DFT results

GFN1-xTB (tight binding) gives PtS in P4$_2$/m, #84 (strained +2.25% in shear between [100] and [001]) (remark: doubtful) a hole effective mass (harmonic mean over directions) of 0.748 m₀.